Simulation summary

F on O's site in amorphous InGaZnO4, at an O site originally bonded to Zn at 1.91 Å, In at 2.09 Å, In at 2.18 Å, In at 2.27 Å; HISS (remark: a learned potential made the glass; not checked against measurements; one site in one model); trap depth E<sub>c</sub> − E<sub>t</sub> (-1/+1) -0.17 eV